Task: estimate the GGA-PBEsol result for Sc2S (space group P-3m1) (+3.6% uniaxial strain along [1-100]).
Answer: volume 20.4 Å³ per atom

Q: What does HSE give for rhombohedral Zn<sub>3</sub>CdS<sub>3</sub>Se (space group R3m, #160)?
A: The volume is 22.1 Å³ per atom.